Simulation summary

r2SCAN+D3(BJ) predicts that neutral Mg on the Sn site (site 1 of 2) in ordered Mg₀.₅Zn₀.₅SnO₂ in Pm, no. 6 (32-atom supercell) has a calculated widest gap near the Fermi level of 2.141 eV and a calculated gap between filled and empty levels of 2.141 eV.